Calculated properties

When a Zn atom (bonded to 4 O; 3.10 Å from the defect) at interstitial H (charge -1; as a hydroxyl; nearest metals Zn at 2.5 Å, In at 2.7 Å, In at 2.7 Å, Zn at 3.1 Å and In at 3.3 Å) in low-density a-InGaZnO4 (ρ = 5.24 g/cm³) is calculated with HSE06 on r2SCAN geometries (remark: such values missed their lab check; a learned potential made the glass; it may ionize in a larger cell; metals trap two of the electrons, and in HSE06 such forms are almost never as stable as charge +1; includes a lasting rearrangement of the glass), the ⁶⁷Zn quadrupolar coupling constant C_Q is 22.6 MHz.